Computed values

| Crystal | Space group | Case | Functional | Remark | Result |
|---|---|---|---|---|---|
| NaGaO2 | I-42d | Mg substituting for Na, 1 in 8 | SCAN | doubtful: it includes the strain energy of another functional's geometry | energy of substitution 0.45 eV |
| orthorhombic GaInS2Se | Cmc2_1 | 2D sheet, 1-layer slab | HSE06+D3 | - | E_vac − E_CBM 4.23 eV |